Simulation summary

Rb2Pu3O8(SeO3)2 (P-1) / r2SCAN+U / energy of formation -2.19 eV/atom
BiPdSb (P4/nmm, #129) / r2SCAN+rVV10 / energy of formation -0.24 eV/atom
Sn<sub>4</sub>Ga<sub>4</sub>Sr<sub>3</sub> (Immm, #71) / r2SCAN / energy of formation -0.46 eV/atom
RbNaV2O6 (C2/c) / r2SCAN / energy of formation -2.53 eV/atom
TiMn<sub>2</sub>Na<sub>2</sub>Te<sub>6</sub> (C2/m, #12) / r2SCAN+rVV10 / energy of formation -0.72 eV/atom
Fe<sub>2</sub>HfCeH<sub>6</sub> (R-3m, #166) / r2SCAN / energy of formation -0.34 eV/atom
Pt<sub>2</sub>Mg<sub>2</sub>La (I4/mmm, #139) / r2SCAN / energy of formation -0.97 eV/atom
CrKP<sub>2</sub>O<sub>5</sub>S<sub>2</sub> (C2, #5) / r2SCAN / energy of formation -1.94 eV/atom
Sr<sub>7</sub>Ge<sub>3</sub>N<sub>2</sub> (Cmmm, #65) / r2SCAN / energy of formation -0.66 eV/atom
MnNi<sub>5</sub>Se<sub>8</sub> (F-43m, #216) / r2SCAN / energy of formation -0.41 eV/atom
Mn<sub>5</sub>O<sub>8</sub> (R-3m, #166) / r2SCAN+U / energy of formation -1.88 eV/atom
Y4GeTe3 (Cmmm) / r2SCAN+rVV10 / energy of formation -1.54 eV/atom
orthorhombic GaZnPd2Ca2 (Ibam, #72) / r2SCAN / energy of formation -0.63 eV/atom
C<sub>20</sub>H<sub>32</sub>O<sub>2</sub>Si<sub>4</sub> (P-1, #2) / r2SCAN+rVV10 / energy of formation -0.27 eV/atom
CoGdSi<sub>3</sub> (I4mm, #107) / r2SCAN / energy of formation -0.61 eV/atom
GaInHgSe<sub>4</sub> (I-4, #82) / r2SCAN+rVV10 / energy of formation -0.59 eV/atom